Calculated properties

| Crystal | System | Method | Remark | Result |
|---|---|---|---|---|
| bare (110)-oriented tantalum surface | surface Ta atom (bonded to H and 10 Ta, and to Si of the adsorbate; 0.1 Å above the adsorbate-free surface's top heavy atom; Ta-Ta 2.77 to 3.61 Å, Ta-adsorbate Si 2.54 Å; one of 2 alike) beside reacted Si2H6 (split into H2Si2 (on Ta) and 4 × H (on Ta)), coverage 0.81 per nm² | RPBE ΔSCF on r2SCAN+rVV10 geometries | its lab check passed, but had no case like this; other products may be lower | Ta 4f7/2 BE (vs. EF, one-point calibration to experiment) 21.82 eV; Ta 4f7/2 chemical shift referenced to the substrate's own Ta 4f7/2 line 0.26 eV |
| hydroxylated hexagonal La2O3(0001), with 10.0 OH per nm² | Ta atom (in C8H24N4Ta; bonded to 4 N, and to 2 O of the surface) of the adsorbed product of the step O-H* + Ta(NMe2)5 → O-Ta(NMe2)4* + HNMe2, coverage 0.83 per nm² | PBEsol ΔSCF on r2SCAN+rVV10 geometries | its lab check passed, but had no case like this; one of several forms of this termination; the surface is metastable, as it has a lower form; its calibration, in a metal, may not carry over; the product may have lower forms; a little less sure, as it converged slowly; less sure for a transition metal in a compound | binding energy Eb of the tantalum 4f7/2 level with respect to the vacuum level of the surface without adsorbates (calibrated to one measured line) 27.85 eV |
| bare AlN(10-10) | Ta atom (in C8H24N4Ta; bonded to 4 N, and to N of the surface) of reacted Ta(NMe2)5 (split into C8H24N4Ta (on Al and N) and C2H6N (on Al)), coverage 0.59 per nm² | HSE06 ΔSCF on r2SCAN+rVV10 geometries | its lab check passed, but had no case like this; its calibration, in a metal, may not carry over; other products may be lower; less sure, as electrons probably drifted into a level that the hole pulls down; less sure for a transition metal in a compound | binding energy Eb of the tantalum 4f7/2 level with respect to the vacuum level of the surface without adsorbates (calibrated to one measured line) 31.04 eV |
| bare θ-TaN(0001), ending in Ta | surface Ta atom (bonded to 3 N, and to O and Mo of the adsorbate; level with the adsorbate-free surface's top heavy atom; one of 2 alike) beside reacted MoO2Cl2 (split into ClMo (on Ta), 2 × O (on Ta) and Cl (on Ta)), coverage 1.12 per nm² | r2SCAN ΔSCF on r2SCAN+rVV10 geometries | its lab check passed, but had no case like this; the surface is metastable, as it has a lower form; its calibration, in a metal, may not carry over; other products may be lower | Ta 4f7/2 BE (vs. EF, one-point calibration to experiment) 22.73 eV |
| hydroxylated wz-ZnO(0001) (5.6 μ-OH nm⁻²) | Ta atom (in C8H24N4Ta; bonded to 4 N, and to 2 O of the surface) of the adsorbed product of the step O-H* + Ta(NMe2)5 → O-Ta(NMe2)4* + HNMe2, coverage 0.92 per nm² | HSE06 ΔSCF on r2SCAN+rVV10 geometries | its lab check passed, but had no case like this; the slab has an unscreened polarization field; the slab's own field lowers the top's lines by roughly 0.2 eV against the substrate's; its calibration, in a metal, may not carry over; the product may have lower forms; less sure for a transition metal in a compound | binding energy Eb of the tantalum 4f7/2 level with respect to the vacuum level of the surface without adsorbates (calibrated to one measured line) 27.48 eV |
| a-InGaZnO₄ (6.9 OH/nm²) | Ta atom (in C12H29N3Ta; bonded to 3 N, and to 2 O of the surface) of the adsorbed product of the step O-H* + Ta(NtBu)(NEt2)3 → O-Ta(NtBu)(NEt2)2* + HNEt2, coverage 0.86 per nm² | r2SCAN ΔSCF on r2SCAN+rVV10 geometries | its lab check passed, but had no case like this; one small patch, and a learned potential made the glass; the surface is metastable, as it has a lower form; its calibration, in a metal, may not carry over; the product may have lower forms; less sure for a transition metal in a compound | binding energy Eb of the tantalum 4f7/2 level with respect to the vacuum level of the surface without adsorbates (calibrated to one measured line) 28.96 eV |
| hydroxylated monoclinic HfO2(-111), with 2.3 terminal OH and 2.3 bridging OH per nm² | Ta atom (in C16H40N4Ta; bonded to 4 N, and to O of the surface) of reacted Ta(NtBu)(NEt2)3 (turned into C16H40N4Ta (with H from the slab, on O)), coverage 0.57 per nm² | PBEsol ΔSCF on r2SCAN+rVV10 geometries | its lab check passed, but had no case like this; its calibration, in a metal, may not carry over; other products may be lower; less sure for a transition metal in a compound | binding energy Eb of the tantalum 4f7/2 level with respect to the vacuum level of the surface without adsorbates (calibrated to one measured line) 28.82 eV |